We ran ωB97M-V/SMD//B3LYP-D4 with no outer waters on aqueous [AsO(C2H3O2)2(OH)2]⁻ (trigonal bipyramidal, singlet, ligand bound by 2 carboxyl O; ligand, in any protonation state: acetate) and found that its As IAO atomic charge is 2.10 e, its mean intrinsic atomic orbital charge per acetate ligand is -0.55 e, its average IAO charge per hydroxide ligand is -0.47 e, its oxo oxygen partial charge from intrinsic atomic orbital analysis is -1.06 e and its highest IAO charge on any H atom is 0.384 e.